First-principles data

According to harmonic transition-state theory on rev-vdW-DF2, the dissociation of adsorbed SiH2I2 into adsorbed SiHI2 and H on Co/Si-terminated CoSi(100) at a preadsorbed Si coverage of 13.7 nm⁻² (simulation cell of 1.17 nm² in the surface plane) (remark: this method missed its lab check on clean surfaces' barriers) has a log10 of the forward rate constant in s⁻¹ (200 °C) of 9.5, a log10 of the forward rate constant in s⁻¹ (300 °C) of 10.1, a log10 of the forward rate constant in s⁻¹ (400 °C) of 10.4, a log10 of the backward rate constant in s⁻¹ (300 °C, per site at unit coverages) of 1.5 and a log10 of the reaction probability per collision from the gas (300 °C) of -1.7.